DFT results

Formula, Space group, Theory, Remark, Bulk modulus [GPa]
ScRhPt2, "P4/mmm, no. 123", HSE, -, 218
In2AlNSb2, "I-4m2, no. 119", MACE-MPA-0 (machine-learned potential), doubtful: the cell is unstable against strain in DFT, 61
ordered Nb0.5Ta0.5Al3, "C2/m, no. 12", PET-OMAD-S (machine-learned potential), -, 119
Mg6CuGa, "I4/mmm, no. 139", SevenNet-0 (machine-learned potential), -, 47
TaRh, "P4/mmm, no. 123", PET-MAD-S 1.6 (machine-learned potential), -, 215
Ga2SSe2, "Imm2, no. 44", PET-MAD-S 1.6+D3(BJ) (machine-learned potential), -, 37
ordered Hf0.25Zr0.75GaSb, "I4mm, no. 107", GGA-PBEsol, -, 97
Ba2SrSO6, Fm-3m, GGA-PBEsol, -, 126
ZrHfPt, "P4/nmm, no. 129", GGA-PBEsol, -, 157
SrMg2Sb2O8, "R-3, no. 148", GGA-PBEsol, -, 62
Sr3As2, "P-3m1, no. 164", PET-OMAD-S (machine-learned potential), -, 33
Na3AgLi2Sb2, P3m1, PET-OMat-S (machine-learned potential), -, 25